First-principles data

[HISS] 4H-SiC (space group P6₃mc), Mg-C pair (Mg(Si)–Cᵢ), at the k site of the Si sublattice, magnetization 1 μB (charge state +1) and 0 μB (charge state 0), metastable geometry in charge state +1 (remark: such barriers missed their lab check, and real ones can be far lower): hole capture barrier from Marcus theory (initial charge state 0) = 0.00 eV